Calculated properties

Mn5Si3 (space group P6_3/mcm, hexagonal), -1% biaxial strain in the (0001) plane | revTPSS (remark: doubtful: the average over energy may be far from the value at the Fermi level itself, and can even change the other way) | mean density of states in a window of roughly ±0.4 eV centred on EF: 1.055 states/eV per atom
Cs2TlCl5 (space group I4mm, tetragonal), +0.75% uniaxial strain along [110] | r2SCAN0 | computed minimum direct band gap: 4.626 eV | E(ε) − E(0): 0.031 meV per atom | uniaxial stress (+ tensile, − compressive): 0.078 GPa
Pb2Hf7O16 (space group R-3), +1.8% shear strain between [1-100] and [0001] | HSE06 | computed minimum direct band gap: 4.876 eV | E(ε) − E(0): 1.270 meV per atom | σ_shear: 1.810 GPa
Ti2Nb3Cu5 (space group P4/mmm, tetragonal) | PET-OMat-S (machine-learned potential) | volume: 14.8 Å3/atom